First-principles data

Mo3WTe8 [Pm] by PET-MAD-S 1.6 (machine-learned potential) (remark: doubtful: it includes the strain energy of another functional's geometry) → alloy formation enthalpy from the P21/m parent compounds MoTe₂ and WTe₂ 2.533 meV per atom